Calculations on the (010) monoclinic Y3Sc7 surface (C2/m, monoclinic) (4.7 Å thin film) with GGA-PBEsol yield a specific surface energy of 1.12 J/m². Calculations on the (100) orthorhombic ZrAu3 surface (Pmmn, orthorhombic) (12.0 Å thin film) with r2SCAN+SOC (remark: doubtful: it includes the strain energy of another functional's geometry) yield a specific surface energy of 1.41 J/m². With HSE, we obtain for the (101) tetragonal Zr4NbGa3 surface (I4/mcm, tetragonal) (7.0 Å thin film) (remark: doubtful: it includes the strain energy of another functional's geometry) a specific surface energy of 1.94 J/m². With GGA-PBEsol, we obtain for the (010) monoclinic InGa4AsSb4 surface (Cm, monoclinic) (8.6 Å thin film) a specific surface energy of 0.50 J/m². Calculations on the (010) monoclinic SrPt2As2 surface (P21/c, monoclinic) (8.9 Å thin film) with DFT-LDA (remark: doubtful: it includes the strain energy of another functional's geometry) yield a specific surface energy of 0.94 J/m². With r²SCAN, we obtain for the (110) tetragonal RhPt2Al3 surface (P4/mmm, tetragonal) (4.1 Å thin film) a specific surface energy of 1.71 J/m². With vdW-DF2, we obtain for the (11-20) rhombohedral Ag6Cu surface (R-3, rhombohedral) (11.2 Å thin film) (remark: doubtful: it includes the strain energy of another functional's geometry) a specific surface energy of 0.73 J/m². With GGA-PBEsol, we obtain for the (010) orthorhombic GdRu2B2 surface (Fddd, orthorhombic) (8.9 Å thin film) a specific surface energy of 2.23 J/m².